Calculated properties

amorphous phase of Y2Si2O7, reaction Y-O + NH3 → Y-NH2 + H-O of one molecule with one Y-O bond, at one 2.26 Å bond picked for a low transition state and for a low product, with the attacked Y bonded to 8 O, and the leaving O to 1 Si and 2 Y at angles of 98° and 141° to the bond, in the product by r2SCAN+rVV10 (remark: a learned potential made the glass; other bonds change too; the attacked bond doesn't fully break) => attacked-Y Bader charge 2.29 e, partial charge (Bader) on the leaving O -1.52 e, Bader charge on the N atom of the molecule -1.52 e, net atomic charge of the transferred H from Bader analysis 0.69 e